DFT results

r²SCAN+rVV10 gives amorphous In91Sn9 oxide (remark: a learned potential made the glass; this method failed its lab check; its conductivities tend to be low) a Allen-Feldman thermal conductivity (100 K) of 0.461 W/(m K), a Allen-Feldman thermal conductivity (150 K) of 0.607 W/(m K), a Allen-Feldman thermal conductivity (200 K) of 0.707 W/(m K), a Allen-Feldman thermal conductivity (250 K) of 0.775 W/(m K), a Allen-Feldman thermal conductivity (400 K) of 0.877 W/(m K) and a Allen-Feldman thermal conductivity (500 K) of 0.906 W/(m K).

r²SCAN+rVV10 gives a-Se₀.₆₁Sb₀.₃Ge₀.₀₉ (remark: a learned potential made the glass; this method failed its lab check; its conductivities tend to be low) a Allen-Feldman thermal conductivity (100 K) of 0.148 W/(m K), a Allen-Feldman thermal conductivity (150 K) of 0.158 W/(m K), a Allen-Feldman thermal conductivity (200 K) of 0.162 W/(m K), a Allen-Feldman thermal conductivity (250 K) of 0.164 W/(m K), a Allen-Feldman thermal conductivity (400 K) of 0.166 W/(m K) and a Allen-Feldman thermal conductivity (500 K) of 0.167 W/(m K).

r²SCAN+rVV10 predicts that amorphous Si62Al26Li12 oxide (remark: a learned potential made the glass; this method failed its lab check; its conductivities tend to be low) has a Allen-Feldman thermal conductivity (100 K) of 0.484 W/(m K), a Allen-Feldman thermal conductivity (150 K) of 0.688 W/(m K), a Allen-Feldman thermal conductivity (200 K) of 0.833 W/(m K), a Allen-Feldman thermal conductivity (250 K) of 0.939 W/(m K), a Allen-Feldman thermal conductivity (400 K) of 1.12 W/(m K) and a Allen-Feldman thermal conductivity (500 K) of 1.19 W/(m K).

r²SCAN+rVV10 predicts that a-InSnOx (In:Sn = 67:33) (remark: a learned potential made the glass; this method failed its lab check; its conductivities tend to be low) has a Allen-Feldman thermal conductivity (100 K) of 0.445 W/(m K), a Allen-Feldman thermal conductivity (150 K) of 0.586 W/(m K), a Allen-Feldman thermal conductivity (200 K) of 0.685 W/(m K), a Allen-Feldman thermal conductivity (250 K) of 0.753 W/(m K), a Allen-Feldman thermal conductivity (400 K) of 0.857 W/(m K) and a Allen-Feldman thermal conductivity (500 K) of 0.887 W/(m K).

r²SCAN+rVV10 gives a-Se-Te-P (30 at.% Te and 10 at.% P, balance Se) (remark: a learned potential made the glass; this method failed its lab check; its conductivities tend to be low) a Allen-Feldman thermal conductivity (600 K) of 0.133 W/(m K).

r²SCAN+rVV10 gives amorphous Si80Y14Mg6 oxynitride with 50% N (remark: a learned potential made the glass; this method failed its lab check; its conductivities tend to be low) a Allen-Feldman thermal conductivity (100 K) of 0.420 W/(m K), a Allen-Feldman thermal conductivity (150 K) of 0.633 W/(m K), a Allen-Feldman thermal conductivity (200 K) of 0.791 W/(m K), a Allen-Feldman thermal conductivity (250 K) of 0.909 W/(m K), a Allen-Feldman thermal conductivity (400 K) of 1.12 W/(m K) and a Allen-Feldman thermal conductivity (500 K) of 1.19 W/(m K).

r²SCAN+rVV10 predicts that a-Si0.176C0.824:H (26 at.% H, density 2.072 g/cm³) (remark: a learned potential made the glass; this method failed its lab check; its conductivities tend to be low) has a Allen-Feldman thermal conductivity (600 K) of 1.24 W/(m K).

r²SCAN+rVV10 predicts that amorphous Ta60Ba20La10Si10 oxide (remark: a learned potential made the glass; this method failed its lab check; its conductivities tend to be low) has a Allen-Feldman thermal conductivity (100 K) of 0.316 W/(m K), a Allen-Feldman thermal conductivity (150 K) of 0.409 W/(m K), a Allen-Feldman thermal conductivity (200 K) of 0.476 W/(m K), a Allen-Feldman thermal conductivity (250 K) of 0.526 W/(m K), a Allen-Feldman thermal conductivity (400 K) of 0.611 W/(m K) and a Allen-Feldman thermal conductivity (500 K) of 0.639 W/(m K).

r²SCAN+rVV10 predicts that amorphous C70H30 at 2.675 g/cm³ (remark: a learned potential made the glass; the glass is under strong stress; this method failed its lab check; its conductivities tend to be low) has a Allen-Feldman thermal conductivity (600 K) of 3.21 W/(m K).

r²SCAN+rVV10 gives amorphous Sb5Se48Te47 (remark: a learned potential made the glass; this method failed its lab check; its conductivities tend to be low) a Allen-Feldman thermal conductivity (100 K) of 0.137 W/(m K), a Allen-Feldman thermal conductivity (150 K) of 0.142 W/(m K), a Allen-Feldman thermal conductivity (200 K) of 0.144 W/(m K), a Allen-Feldman thermal conductivity (250 K) of 0.145 W/(m K), a Allen-Feldman thermal conductivity (400 K) of 0.146 W/(m K) and a Allen-Feldman thermal conductivity (500 K) of 0.146 W/(m K).

r²SCAN+rVV10 predicts that La-Al-O-N glass (cation ratio La:Al = 52:48, N/(N+O) = 0.18) (remark: a learned potential made the glass; this method failed its lab check; its conductivities tend to be low) has a Allen-Feldman thermal conductivity (100 K) of 0.371 W/(m K), a Allen-Feldman thermal conductivity (150 K) of 0.516 W/(m K), a Allen-Feldman thermal conductivity (200 K) of 0.620 W/(m K), a Allen-Feldman thermal conductivity (250 K) of 0.692 W/(m K), a Allen-Feldman thermal conductivity (400 K) of 0.805 W/(m K) and a Allen-Feldman thermal conductivity (500 K) of 0.840 W/(m K).

r²SCAN+rVV10 gives a-Ti₀.₈₁Hf₀.₁₁Bi₀.₀₈Ox (remark: a learned potential made the glass; this method failed its lab check; its conductivities tend to be low) a Allen-Feldman thermal conductivity (100 K) of 0.440 W/(m K), a Allen-Feldman thermal conductivity (150 K) of 0.662 W/(m K), a Allen-Feldman thermal conductivity (200 K) of 0.828 W/(m K), a Allen-Feldman thermal conductivity (250 K) of 0.947 W/(m K), a Allen-Feldman thermal conductivity (400 K) of 1.14 W/(m K) and a Allen-Feldman thermal conductivity (500 K) of 1.20 W/(m K).